First-principles data

reaction Ru(cymene)(chd)* → Ru(chd)* + cymene* on Ru(10-15) precovered with 5.9 CO per nm², 1.69 nm² cell, chd: 1,3-cyclohexadiene, cymene: p-cymene by optB88-vdW//rev-vdW-DF2 (remark: the same calculation in rev-vdW-DF2 missed its lab check on clean surfaces' barriers; the barrier may be too high, as the path starts above the reactants' lowest state; the clean surface was searched harder than the layer; only an estimate, as no saddle converged) => coverage-induced shift of the transition-state energy from its clean-surface value, both relative to the gas phase 2.10 eV